DFT results

| Crystal | Space group | Case | Functional | Remark | Result | measured |
|---|---|---|---|---|---|---|
| VCoB2 | I-4m2 | at 2.5 GPa | PET-MAD-S 1.6 (machine-learned potential) | - | volume 8.2 Å³ per atom | - |
| rock-salt SnP | Fm-3m | -1.5% uniaxial strain along [001] | PBEsol | - | density 5.980 g/cm³; mean distance to the nearest neighbour 2.717 Å; shortest distance from Sn to its first shell of neighbours 2.717 Å; longest distance from Sn to its first shell of neighbours 2.766 Å; mean transverse strain 0.275 % | SnP (NaCl type, Fm-3m): density 5.86 g/cm³ (high-pressure phase quenched to ambient, powder X-ray diffraction) |
| TaVMoO8 | P1, triclinic | P1-ordered, unlike-pair fraction 100% | LDA | doubtful: the cell's symmetry or starting geometry may have kept it from a lower structure | hole mass (harmonic mean over directions) 1.769 m_e | - |
| MnGeO2 | P4mm, tetragonal | - | rev-vdW-DF2 | - | volume 13.6 Å³ per atom | - |